Simulation summary

Task: estimate the SOGGA result for orthorhombic MgGeZn₃O₅ [#44].
Answer: near-Fermi-level density of states (DOS, window half-width ≈ 0.2 eV) 0.072 states/eV per atom

Q: What does SCAN+rVV10 give for tetragonal ScZn₂Ge [#123]?
A: The near-Fermi-level density of states (DOS, window half-width ≈ 0.2 eV) is 0.254 states/eV per atom and the mean magnitude of the group velocity on the Fermi surface is 9.198 10⁵ m/s.

Task: estimate the DFT-PBEsol result for face-centered cubic Au (under uniaxial strain of +3% in the [001] direction, other dimensions fixed).
Answer: near-Fermi-level density of states (DOS, window half-width ≈ 0.2 eV) 0.291 states/eV per atom, mean magnitude of the group velocity on the Fermi surface 13.24 10⁵ m/s, isotropically averaged Drude plasma energy 8.797 eV, intraband plasma frequency ω_p (E ∥ ab) 8.798 eV, Drude ħω_p (c-axis component) 8.795 eV and direction-averaged ρλ 8.524 10⁻¹⁶ Ω m²
As measured, unstrained Au (Fm-3m) has a plasma energy of 8.6 eV (Drude model), a plasma energy of 8.83 eV (optical constants) and a plasma energy of 9 eV.

Task: estimate the r2SCAN+SOC result for rhombohedral BaPdCdGa [#160] (+2% uniaxial strain parallel to [0001]).
Answer: near-Fermi-level density of states (DOS, window half-width ≈ 0.2 eV) 0.566 states/eV per atom, mean magnitude of the group velocity on the Fermi surface 5.197 10⁵ m/s, energy relative to the unstrained structure 1.032 meV atom⁻¹ and uniaxial stress (tension positive) 0.711 GPa

Task: estimate the MS1 result for tetragonal Ti₂SiC [#123] (-1% uniaxial strain parallel to [100]).
Answer: near-Fermi-level density of states (DOS, window half-width ≈ 0.2 eV) 0.151 states/eV per atom, mean magnitude of the group velocity on the Fermi surface 4.196 10⁵ m/s, energy relative to the unstrained structure 1.137 meV atom⁻¹ and uniaxial stress (tension positive) -2.470 GPa

Task: estimate the TM result for orthorhombic Ru₇Ir [#42].
Answer: near-Fermi-level density of states (DOS, window half-width ≈ 0.2 eV) 0.785 states/eV per atom

Q: What does r2SCAN+rVV10 give for cubic TiPdNiAl [#216]?
A: The near-Fermi-level density of states (DOS, window half-width ≈ 0.2 eV) is 0.805 states/eV per atom and the mean magnitude of the group velocity on the Fermi surface is 3.305 10⁵ m/s.

Q: What does vdW-DF3-opt1 give for TaO [R-3m]?
A: The near-Fermi-level density of states (DOS, window half-width ≈ 0.2 eV) is 0.426 states/eV per atom and the mean magnitude of the group velocity on the Fermi surface is 7.812 10⁵ m/s.

Q: What does PBEsol+SOC give for tetragonal RuAu [#129]?
A: The near-Fermi-level density of states (DOS, window half-width ≈ 0.2 eV) is 0.820 states/eV per atom.

Task: estimate the DFT-PBEsol result for PtPdTl [C2/m].
Answer: near-Fermi-level density of states (DOS, window half-width ≈ 0.2 eV) 0.333 states/eV per atom, Voigt–Reuss–Hill shear modulus 42.20 GPa, VRH-averaged elastic modulus E 116.6 GPa, ν_VRH 0.382, polycrystalline longitudinal sound velocity 3.660 km s⁻¹ and polycrystalline shear wave velocity 1.600 km s⁻¹

Q: What does HISS+SOC give for tetragonal YInSc₂Te₂ [#99] (under biaxial strain of -0.8% in the (001) plane)?
A: The near-Fermi-level density of states (DOS, window half-width ≈ 0.2 eV) is 0.631 states/eV per atom, the energy relative to the unstrained structure is 0.965 meV atom⁻¹ and the ⟨σ_∥⟩ (tension positive) is -0.703 GPa.

Task: estimate the r2SCAN+SOC result for tetragonal Ta₂VPt [#123].
Answer: near-Fermi-level density of states (DOS, window half-width ≈ 0.2 eV) 0.880 states/eV per atom and mean magnitude of the group velocity on the Fermi surface 3.342 10⁵ m/s

Q: What does DFT-PBEsol give for tetragonal V₅Mo₃ [#123] (at the lattice parameters of Ta₅Mo₃)?
A: The near-Fermi-level density of states (DOS, window half-width ≈ 0.2 eV) is 1.390 states/eV per atom.

Q: What does vdW-DF-cx give for SrScSb [P4/nmm]?
A: The near-Fermi-level density of states (DOS, window half-width ≈ 0.2 eV) is 1.266 states/eV per atom.

Q: What does TM give for trigonal CrGa₂Se₄ [#164]?
A: The near-Fermi-level density of states (DOS, window half-width ≈ 0.2 eV) is 0.451 states/eV per atom, the spin polarisation in the vicinity of the Fermi level is 64.66 % and the largest local magnetic moment (spin contribution) is 3.514 Bohr magnetons.

Task: estimate the DFT-r2SCAN result for orthorhombic La₂AlGe [#38].
Answer: near-Fermi-level density of states (DOS, window half-width ≈ 0.2 eV) 0.881 states/eV per atom and mean magnitude of the group velocity on the Fermi surface 2.528 10⁵ m/s